{"compound": "tetragonal Sr4In2P", "space_group": "I41/amd", "method": "GGA-PBEsol", "formation energy [eV/atom]": -0.51}
{"compound": "tetragonal Tl5Sn3", "space_group": "P4/mmm", "method": "optB88-vdW", "formation energy [eV/atom]": 0.04}
{"compound": "cubic NiMo", "space_group": "Pm-3m", "method": "mBEEF", "formation energy [eV/atom]": 0.32}
{"compound": "rhombohedral Y2ScRu9", "space_group": "R-3m", "method": "r²SCAN", "formation energy [eV/atom]": -0.11}
{"compound": "orthorhombic C2H6Cl5TaS", "space_group": "Cmc21", "method": "rVV10", "formation energy [eV/atom]": -0.78}
{"compound": "BaSrSi4", "space_group": "P2/m", "method": "GGA-PBEsol", "formation energy [eV/atom]": -0.41}
{"compound": "PdAu3Sn6", "space_group": "P3m1", "method": "SevenNet-0 (machine-learned potential)", "formation energy [eV/atom]": -0.26}
{"compound": "tetragonal Sc3TaCo4", "space_group": "P4/mmm", "method": "OFR2", "remark": "doubtful: it includes the strain energy of another functional's geometry", "formation energy [eV/atom]": -0.29}
{"compound": "monoclinic NbZnI4", "space_group": "C2/m", "method": "r²SCAN+D3(BJ)", "formation energy [eV/atom]": -0.61}
{"compound": "tetragonal In3Au2P5", "space_group": "P4/mmm", "method": "MS1", "formation energy [eV/atom]": 0.23}
{"compound": "In2Al3BN6", "space_group": "R3", "method": "SCAN+rVV10", "remark": "doubtful: it includes the strain energy of another functional's geometry", "formation energy [eV/atom]": -1.01}
{"compound": "tetragonal Ca7Bi3O2", "space_group": "I4/mmm", "method": "TM", "remark": "doubtful: it includes the strain energy of another functional's geometry", "formation energy [eV/atom]": -1.58}